Task: estimate the r²SCAN shifted to the HSE06 gap result for Ba₂SrGe₁₂O₂₇ [C2, #5].
Answer: direct absorption onset at α = 1 μm⁻¹ 5.40 eV, calculated excess of the optical onset over the energy gap 0.20 eV, direct absorption onset at α = 10 μm⁻¹ 6.23 eV, direct-transition absorption coefficient α(589 nm) 0.00 per μm and ideal solar cell efficiency η (thickness L = 0.5 μm, direct absorption) 0.0 %